DFT results

Q: What does PBEsol+SOC give for ordered Sn0.25Ge0.75 (#156) (under biaxial strain of +1.6% in the (0001) plane, other dimensions fixed)?
A: The mean density of states in a window of roughly ±0.2 eV centred on E_F is 0.095 states/eV per atom, the strain energy per atom is 5.771 meV atom⁻¹ and the mean in-plane stress (negative in compression) is 2.169 GPa.

Q: What does PET-OMat-S (machine-learned potential) give for the Pd-Cu-Co-Sn compound PdCuCoSn (#25)?
A: The G_H is 35.63 GPa, the VRH Young's modulus is 97.59 GPa, the Poisson's ratio (Hill) is 0.369, the polycrystalline longitudinal sound velocity is 4.192 km/s, the transverse wave speed c_T in a polycrystalline solid is 1.907 km/s and the Debye characteristic temperature from elastic data is 261.1 K.

Q: What does DFT-PBE give for Ge2MgO6Zn (#146)?
A: The E_f is -1.8 eV/atom.

Q: What does DFT-PBE give for AlAsGaSb (#156)?
A: The lattice constant a is 4.210 Å, the unit-cell edge length c is 6.950 Å, the density ρ is 4.566 g/cc, the mean nearest-neighbour distance is 2.545 Å, the smallest first-neighbour distance of aluminum is 2.544 Å and the maximum first-shell bond length around aluminum is 2.703 Å.

Task: estimate the DFT-r2SCAN result for B1 germanium carbide.
Answer: volume 10 Å³ per atom

Task: estimate the DFT-r2SCAN result for SnSi7 (Amm2).
Answer: volume 22 Å³ per atom

Q: What does BLYP give for the Fe-Co-Cu compound Fe2CoCu (#139)?
A: The total magnetic moment per atom is 1.7 Bohr magnetons per atom.

Q: What does DFT-PBEsol give for GeTiO4 (P-3m1) (P-3m1 order with 25% unlike pairs)?
A: The density ρ is 2.271 g/cc and the mean nearest-neighbour distance is 1.758 Å.

Q: What does DFT-PBEsol give for L12 InPt3?
A: The bulk modulus K is 229 GPa.

Task: estimate the DFT-PBE result for GaP (P63/mmc).
Answer: mean density of states in a window of roughly ±0.2 eV centred on E_F 0.383 states/eV per atom and ΔE (vs. R-3m phase) 327.6 meV atom⁻¹

Q: What does MEAM (force field) give for Fe2Co3Ni2 (I4mm)?
A: The volume is 11 Å³ per atom.

Q: What does PBE+D3(BJ) give for ordered W0.5Mo0.5S2 (#187) ((0001)-plane biaxial strain: +2%) (remark: without LO-TO splitting)?
A: The highest Γ-point phonon frequency is 458 cm-1.